One He atom in a-SiOC (9 at.% C, H-free, Si42C10O64 supercell) (transition state for passage through the bottleneck of one cell (ring of 10 Si, 1 C and 9 O), centred 2.34 Å from the nearest atom of the undeformed glass, tightest contact He to O at 2.38 Å) was studied in r2SCAN+rVV10 (remark: the glass is a bond-switching model), where its Bader charge of He equals -0.01 e, its largest displacement of an atom of the glass equals 0.05 Å and its strain energy of the glass equals 0.01 eV.
Within harmonic transition-state theory on r2SCAN+rVV10//rev-vdW-DF2, the dissociation of adsorbed CH3NH into adsorbed CH2NH and H on the Al/Ir-terminated IrAl(110) surface (remark: the same calculation in rev-vdW-DF2 missed its lab check on barriers) is found to have a log10 of the forward rate constant in s⁻¹ (200 °C) of 8.2, a log10 of the forward rate constant in s⁻¹ (300 °C) of 8.9, a log10 of the forward rate constant in s⁻¹ (400 °C) of 9.5 and a log10 of the backward rate constant in s⁻¹ (300 °C, per site at unit coverages) of 4.8.